According to DFT-LDA, the (100) surface of Ta2Au (Fmmm) (9.1 Å film) (remark: doubtful: it includes the strain energy of another functional's geometry) has a surface formation energy of 2.7 J/m2.